| compound | system | theory | remark | transition level above valence band of amorphous In2O3 (0/-1) [eV] |
|---|---|---|---|---|
| interstitial O near the interface of amorphous HfO2 on amorphous In2O3 | 2.4 Å into the amorphous HfO2 from interface 1, bonded to 1 Hf + 2 O at charge +2, bonded to 2 Hf + 2 In at charge -2 | DFT (r2SCAN) | one site in one model; a metastable level in HSE06; the defect moves or rebonds away from this site; the same calculation in HSE06 missed its lab check | 0.98 |